initially bare α-MoO3(010), after replacing 3.1 O per nm² by S (1.29 nm² cell) was studied in r²SCAN+rVV10 (remark: from a provisional projection; the slab may be too thin), where its average ICOHP of the S-Mo bonds for added S coordinated to 1 Mo equals -7.85 eV and its avg. S-Mo bond order from ICOBI, added S on 1 Mo equals 2.00.